Ag₁₅InMg₄ (#123) was studied in r²SCAN, where its colour CIELAB (L*) equals 91, its colour CIELAB (a*) equals 6, its colour CIELAB (b*) equals 15 and its colour CIELAB (C*) equals 16.